* palmierite-type Sr3V2O8, point defect Pb_Sr (10-fold site), 1 out of 6: HSE06 substitutional energy 4.60 eV
* Ca3SnSe4 (space group P4/mmm), (110) surface, 14.7 Å film: PET-OMAD-S (machine-learned potential) E_surf 0.36 J/m^2